DFT results

Task: estimate the Boltzmann equation in PET-OMat (on a structure that the potential relaxed and DFT didn't) result for Ba<sub>5</sub>Te<sub>4</sub>Se (I4/m) (temperature: 300).
Answer: MLIP-BTE ⟨κ<sub>lat</sub>⟩ at 300 K 2.70 W m-1 K-1, lattice thermal conductivity along the most conductive direction at 300 K from the Boltzmann transport equation with a machine-learned potential 2.80 W m-1 K-1, κ<sub>L</sub> along the lowest-κ direction at 300 K (MLIP, BTE) 2.70 W m-1 K-1, ratio of maximum to minimum directional lattice thermal conductivity at 300 K from the Boltzmann transport equation with a machine learning interatomic potential 1.04, average isotopically pure lattice thermal conductivity at 300 K (BTE, machine-learning potential) 2.80 W m-1 K-1 and mean ratio of phonon linewidth to phonon frequency at 300 K from the Boltzmann equation with MLIP force constants 1.8 %